Computed values

When atomic N adsorbed on Ru(0001) precovered with 1.9 (EtCp) per nm² (1.59 nm² cell) is calculated with rev-vdW-DF2, the minimum bond length from adsorbed-species nitrogen to surface ruthenium is 1.92 Å.